Simulation summary

According to DD-PBE0 on HSE06 geometries, the point defect Sc_Hf in baddeleyite-type HfO2 (charge +1, spin 1, about C1 symmetry, nucleus: O with 2 Hf at 2.16 to 2.27 Å and 1 Sc at 2.19 Å, 2.72 Å from the atom with the most spin) (remark: a lower, rearranged state exists) has a ¹⁷O isotropic hyperfine coupling constant of -24.3 MHz, an electron–nuclear dipolar coupling constant T for ¹⁷O (A∥ = A_iso + 2T) of -56.1 MHz, a quadrupolar coupling constant χ of oxygen-17 of -13.0 MHz and a local spin population from Voronoi analysis of 0.789 electrons.